binary-encounter-Bethe (BEB) theory on Hartree-Fock orbitals with an ωB97M-V threshold gives gaseous CoCp(CO)(N2) (name: carbonyl(cyclopentadienyl)(dinitrogen)cobalt) (remark: not checked against measurements; its ionization threshold is unsure; Hartree-Fock's electronic state may differ from DFT's; a ground state's spin is unsure) a peak total electron-impact ionization cross section of 18.5 Å² and an electron energy at the peak of the ionization cross section of 89 eV.

RPBE//r2SCAN+rVV10 gives the reaction C2H4(g) → C2H4* (addition to dangling bonds; one C atom bonds to each site) at the two atoms of one dimer (bare Ge and bare Ge) on otherwise H-terminated Si(001)-(2×1) (2.36 nm² supercell) (remark: r2SCAN+rVV10 missed its lab check on barriers) an activation barrier (from the adsorbed state) of 0.26 eV, a transition-state energy (relative to the separated reactants) of 0.18 eV and a reverse barrier of 0.97 eV.

ωB97M-V//r2SCAN+rVV10 with a CCSD(T) cluster correction gives the reaction Cl* + SiH4 → H* + SiH3Cl on Si(100)-(2×1), with one Cl on each dimer atom (1.18 nm² cell) (remark: not checked against measurements; the gaseous product is hardly bound there) a reaction energy (from the separated reactants to the adsorbed products) of -0.08 eV.

r2SCAN ΔSCF on r2SCAN+rVV10 geometries gives an F atom (in FS; bonded to S) of reacted SF4 (split into FS (on Co and Si) and 3 × F (on Si)) on bare CoSi2(111) slab whose topmost trilayer is Si–Co–Si (coverage 0.91 × 10¹⁴ cm⁻²) (remark: not checked against measurements; other products may be lower) a core-level F 1s binding-energy shift (relative to F bonded to S in gaseous SF4, the mean over its unlike such atoms, after adding the adsorbate-free surface's work function) of -4.31 eV, an initial-state part of the F 1s shift (relative to F bonded to S in gaseous SF4, the mean over its unlike such atoms, after adding the adsorbate-free surface's work function) of -0.49 eV and a final-state (screening) part of the F 1s shift (relative to F bonded to S in gaseous SF4, the mean over its unlike such atoms, after adding the adsorbate-free surface's work function) of -3.82 eV.

r2SCAN+rVV10 gives the etch step (*N)2(*NH)SiH + HF(g) → (*N)2(*NH)SiF + H2(g) (HF replacing H) on β-Si3N4(0001) with surface group densities of 6.0 nm⁻² for NH2 and 6.0 nm⁻² for NH (cell area 1.50 nm²) a zero-point correction to the activation barrier (from the adsorbed state) of -0.08 eV, a zero-point correction to the transition-state energy (relative to the separated reactants) of 0.00 eV, a zero-point correction to the adsorption energy before reaction of 0.07 eV and a zero-point correction to the reaction energy (from the separated reactants to the separated products) of -0.14 eV.

HSE06 ΔSCF on r2SCAN+rVV10 geometries gives a C atom (in a molecule with no bond to the surface; bonded to 2 H, O and C) of intact adsorbed EtOH on α-cristobalite SiO2(101) with 4.9 single silanols per nm² (coverage 0.61 per nm²) (remark: not checked against measurements) a core-level C 1s binding-energy shift (relative to C bonded to 2 H, O and C in gaseous EtOH) of 0.26 eV.

r2SCAN predicts that a peroxy linkage formed by self-trapped holes (charge state +2) in an amorphous oxide of In and Zn in the atomic ratio 1:2 (charge +2, as a peroxide ion, with O bonded to Zn at 2.08 Å, Zn at 2.20 Å, Zn at 2.22 Å, and O bonded to Zn at 2.16 Å, In at 2.22 Å) (remark: a learned potential made the glass; the holes would rather be in the valence band) has a O-O bond length of 1.509 Å, a highest harmonic wavenumber of the defect's atoms, with the host held of 782 cm-1 and a mean Bader charge of that O of -0.70 e.

PBEsol gives interstitial nitrogen diffusion in Mo (molybdenum) (space group Im-3m) (path: the lowest for long-range travel) a migration barrier of 0.78 eV.

HSE06-D3(BJ)//r2SCAN+rVV10 gives the reaction O-H* + HfCp(NMe2)3 → O-Hf(C5H5)(NMe2)2* + HNMe2 (HfCp(NMe2)3 = (cyclopentadienyl)tris(dimethylamido)hafnium) at a full inhibitor layer of pivalic acid (bound by tBuCOOH + OH* → C5H9O2* + H2O; 3.3 per nm²) on amorphous HfO2 with 6.7 OH per nm² (1.19 nm² cell) (remark: not checked against measurements; a surface atom is drawn up, over an unknown barrier; an unconfirmed saddle; one patch of a glass that a learned potential made) a transition-state energy (relative to the separated reactants) of 2.04 eV, an activation barrier (from the adsorbed state) of 2.73 eV and a shift of the transition-state energy by the inhibitor (inhibited less uninhibited surface, each at its best site) of 3.79 eV.

r2SCAN on HSE06 geometries predicts that Si on Al's site next to interstitial H in α-Al2O3 (space group R-3c) (charge +1, spin 1/2, about C1 symmetry, nucleus: Al with 6 O at 1.87 to 2.00 Å and 1 H at 1.91 Å, 1.91 Å from the atom with the most spin) (remark: this charge is never the stable one; the isotropic part lacks core polarization) has an isotropic ²⁷Al hyperfine coupling a of -27.2 MHz and an axial ²⁷Al hyperfine coupling b (A∥ = a + 2b) of 3.29 MHz.

r2SCAN+rVV10 predicts that the reaction O-H* + Ti(NMe2)4 → O-Ti(NMe2)3* + HNMe2 (Ti(NMe2)4 = tetrakis(dimethylamido)titanium) at a full inhibitor layer of acetic acid (bound by AcOH + OH* → C2H3O2* + H2O; 4.1 per nm²), less one molecule per cell, on amorphous TiO2 surface bearing 4.1 OH groups per nm² (surface cell area 1.46 nm²) (remark: not checked against measurements; from a constrained structure, not a true saddle; one patch of a glass that a learned potential made) has a transition-state energy (relative to the separated reactants) of -0.84 eV.

LAK on r2SCAN geometries gives a Ga atom (bonded to 4 O; 3.84 Å from the defect) at an O vacancy (charge +2; the missing O was bonded to 2 In, 1 Ga and 1 Zn; nearest metals Ga at 2.1 Å, In at 2.4 Å, Zn at 2.6 Å, In at 2.8 Å and Zn at 3.2 Å) in amorphous-phase InGaZnO4 (remark: such values missed their lab check; a learned potential made the glass; includes a lasting rearrangement of the glass) a quadrupole coupling C_Q of ⁷¹Ga of 21.7 MHz.

HSE06 on r2SCAN geometries gives an O vacancy (charge +1; the missing O was bonded to 2 Ga; nearest metals Ga at 1.7 Å, Ga at 1.9 Å, Ga at 3.0 Å, Ga at 3.5 Å and Ga at 3.6 Å) in amorphous-phase Ga2O3 (remark: not checked against measurements; a learned potential made the glass; this form is never the stable one in HSE06) a standard deviation of the whole ESR pattern from In, Ga and H hyperfine splittings of 119.8 mT, a standard deviation of the whole ESR pattern from In, Ga and H hyperfine splittings (without the nucleus that adds most) of 5.3 mT and a participation ratio of the spin (as a share of a cell of about 180 atoms) of 0.023.

transition-state theory on ωB97M-V//r2SCAN+rVV10 predicts that the reaction [C4H9O3P]H* + HfCl4 → [C4H9O3P]HfCl3* + HCl at a full inhibitor layer of butylphosphonic acid (bound by BuPO3H2 + OH* → PC4H10O3* + H2O; 4.7 per nm²), less one molecule per cell, on amorphous Ta2O5 surface bearing 4.7 OH groups per nm² (A = 1.27 nm², P = 10 Pa) (remark: not checked against measurements; from a constrained structure, not a true saddle; one patch of a glass that a learned potential made; the products lie above the transition state; the reference layer relaxed to a lower form; the slab has a lower form; with estimated vibrations) has a Arrhenius activation energy of the reaction from the adsorbed state (250 °C) of 0.71 eV, a log10 of the rate constant of the reaction from the adsorbed state in s⁻¹ (250 °C) of 6.3 and a log10 of the reaction probability per collision (250 °C) of 0.0.

r2SCAN+rVV10//rev-vdW-DF2 predicts that the breakup of surface-bound SiI3CH3 into surface-bound SiI2CH3 and I fragments on (021)-oriented, Si-terminated C49 TiSi2 (crystal axes chosen so that a < c < b) (remark: not checked against measurements) has a reaction energy (each species adsorbed separately) of -1.63 eV.

RPBE predicts that MoSi2 (molybdenum disilicide) (space group I4/mmm) (C11b structure, equibiaxial tension in the (110) plane, out-of-plane stress relaxed) (remark: past the first instability in r2SCAN) has a mean in-plane true stress (at 10% biaxial strain) of 28.5 GPa, a mean in-plane true stress (at 12% biaxial strain) of 30.1 GPa, a mean in-plane true stress (at 14% biaxial strain) of 30.9 GPa, a mean in-plane true stress (at 16% biaxial strain) of 30.6 GPa and a mean in-plane true stress (at 18% biaxial strain) of 28.8 GPa.